Crystal & Method & Remark & Dissociation energy (T = 0 K) [eV] \\
\hline
gas-phase dissociation InMe2(OH2)⁺ → InMe2⁺ + H2O & ωB97M-V//ωB97X-D3(BJ) & not checked against measurements & 0.98 \\
dissociation of InF(OH)$_{2}$⁺ into InF(OH) and OH⁺ in the gas phase & ωB97M-V//ωB97X-D3(BJ) & not checked against measurements & 5.76 \\